First-principles data

* a shorted capacitor of tetragonal (P4mm) PbTiO3 (001) between Pt(001) electrodes, 17 cation planes thick, ending in PbO, fcc Pt strained to fit the film, abrupt single-domain model, with La in place of all the outermost cations at its top interface: r²SCAN+rVV10 (remark: not checked against measurements; carriers spilled into the film in r2SCAN+rVV10, so barriers and fields reflect a pinned band edge, not the interface) voltage on the top electrode that makes both polarities equally stable (to first order) -0.58 V